Calculated properties

r²SCAN run on GaAl3As4 (space group P-43m) (remark: signs depend on the cell's orientation) finished: purely electronic Pockels coefficient r41 = -2.01 pm/V
r²SCAN+rVV10 and r²SCAN run on Ca3Mg2Cu2Sb4 (space group P-3m1, trigonal) finished: strongest IR peak position = 163 cm^-1, highest infrared intensity among the vibrational modes = 926 km/mol, summed IR intensity ΣI_IR = 2900 km/mol, highest polar LO phonon frequency = 266 cm^-1